Computed values

According to DFT-r2SCAN, NaCa2AgBr6 [R3] has a total (electronic + ionic) dielectric constant of 7.1.